Simulation summary

At the DFT (r2SCAN) level, the (110) surface of ScAuZnAl (F-43m) (4.5 Å film) shows a surface energy γ of 1.2 J/m2. At the HISS level, a Co2Pt(110) slab (I4/mmm) (5.6 Å thick) shows a mean density of states in a window of roughly ±0.2 eV centred on EF of 0.290 states/eV per atom, a spin polarisation in the vicinity of the Fermi level of -30.51 % and a maximum site-projected spin moment of 2.278 μB.